Computed values

According to RPBE//rev-vdW-DF2, the reaction Ir(acac)(CO)2* → Ir(CH3C(O)CC(CH3)O)(CO)2* + H* on Ir(211) precovered with 4.4 Al per nm² (1.82 nm² cell, acac: acetylacetonate) (remark: only an estimate, as no saddle converged) has an energy of the transition state relative to the gas-phase reactant of -0.82 eV and an energy of the transition state less that on the clean surface, both relative to the gas of 0.22 eV.

At the r²SCAN+rVV10//rev-vdW-DF2 level, the reaction Ru(tmm)(CO)3* → Ru(tmm)(CO)2* + CO* on Ru(10-15) precovered with 8.9 O per nm² (1.69 nm² cell, tmm: trimethylenemethane) (remark: the same calculation in rev-vdW-DF2 missed its lab check on clean surfaces' barriers; the layer has a lower arrangement that the search missed; the barrier may be far too high, as the path may not begin at the reactant's lowest pose; the layer rearranges into a higher form than its reference, and a lower one may exist; the search may have missed a lower arrangement of the layer) shows an energy of the transition state relative to the gas-phase reactant of -2.86 eV.

At the r²SCAN+rVV10//rev-vdW-DF2 level, the reaction MoO2Br2* → MoOBr2* + O* on Si-terminated tetragonal MoSi2(112) precovered with 5.6 I per nm² (1.24 nm² cell) (remark: the same calculation in rev-vdW-DF2 missed its lab check on clean surfaces' barriers; the barrier may be too high, as the path starts above the reactants' lowest state; the surface itself rearranges; the layer rearranges into a higher form than its reference, and a lower one may exist; the search may have missed a lower arrangement of the layer) shows an energy of the transition state relative to the gas-phase reactant of -1.46 eV and an energy of the transition state less that on the clean surface, both relative to the gas of 1.86 eV.

According to rev-vdW-DF2, the reaction Mo(CH2CHCH2)Cp(CO)2* → Mo(CH2CCH2)Cp(CO)2* + H* on Mo(321) precovered with 10.8 O per nm² (1.67 nm² cell) (remark: this method missed its lab check on clean surfaces' barriers) has an energy of the transition state relative to the gas-phase reactant of 0.40 eV.

At the r²SCAN+rVV10//rev-vdW-DF2 level, SiHCl3(a) → SiCl3(a) + H(a) on Si-terminated TaSi2(10-12) predosed to a coverage of 15.7 F atoms/nm² (1.53 nm² cell) (remark: the same calculation in rev-vdW-DF2 missed its lab check on clean surfaces' barriers; the layer has a lower arrangement that the search missed; the surface itself rearranges; counts from the reactant's rearranged layer; the top may be too high, as its layer is in a higher form than the reactant's; the search may have missed a lower arrangement of the layer; may include a further rebuilding of the surface) shows an energy of the transition state relative to the gas-phase reactant of 1.83 eV.

At the optB88-vdW//rev-vdW-DF2 level, decomposition of Si3H8* to SiH3SiH2* + SiH3* on C54-structured TiSi2(111) with Si termination and a precoverage of 5.9 I/nm² (1.36 nm² cell) (remark: the same calculation in rev-vdW-DF2 missed its lab check on clean surfaces' barriers; the layer has a lower arrangement that the search missed; the layer rearranges into a higher form than its reference, and a lower one may exist) shows an energy of the transition state relative to the gas-phase reactant of 0.89 eV.

According to optB88-vdW//rev-vdW-DF2, WO2Cl2* → WO2Cl* + Cl* on I-precovered, Si-terminated tetragonal WSi2(112) (5.6 I/nm²) (1.24 nm² cell) (remark: the same calculation in rev-vdW-DF2 missed its lab check on clean surfaces' barriers; the saddle has no imaginary mode on a rigid slab; the surface itself rearranges; counts from the reactant's rearranged layer; the top may be too high, as its layer is in a higher form than the reactant's; may include a further rebuilding of the surface) has an energy of the transition state relative to the gas-phase reactant of -0.71 eV and an energy of the transition state less that on the clean surface, both relative to the gas of 1.53 eV.

At the RPBE//rev-vdW-DF2 level, the reaction Rh(acac)(cod)* → Rh(acac)* + cod* on Rh(211) precovered with 5.6 Al per nm² (1.78 nm² cell, acac: acetylacetonate, cod: 1,5-cyclooctadiene) shows an energy of the transition state relative to the gas-phase reactant of 0.35 eV.

According to optB88-vdW//rev-vdW-DF2, the reaction SiCl4* → SiCl3* + Cl* on Co/Si-terminated CoSi(100) precovered with 1.9 (Cp) per nm² (1.56 nm² cell) (remark: the same calculation in rev-vdW-DF2 missed its lab check on clean surfaces' barriers; any barrier to entering the layer is left out; DFT didn't follow the whole path) has an energy of the transition state relative to the gas-phase reactant of -0.44 eV.

According to RPBE//rev-vdW-DF2, the reaction Ni(Me-amd)2* → Ni(Me-amd)* + Me-amd* on Al/Ni-terminated NiAl(110) precovered with 21.9 Ni per nm² (1.64 nm² cell, Me-amd: N,N'-dimethylacetamidinate) (remark: may include the slab's own magnetism; DFT didn't follow the whole path) has an energy of the transition state relative to the gas-phase reactant of -1.85 eV.

According to optB88-vdW//rev-vdW-DF2, the reaction AlH(CH3)2* → Al(CH3)2* + H* on Al-terminated θ-CuAl2(001) precovered with 2.2 hfac per nm² (1.83 nm² cell, hfac: hexafluoroacetylacetonate) (remark: the same calculation in rev-vdW-DF2 missed its lab check on clean surfaces' barriers; the layer has a lower arrangement that the search missed; counts from the reactant's rearranged layer; the search may have missed a lower arrangement of the layer) has an energy of the transition state relative to the gas-phase reactant of -0.97 eV.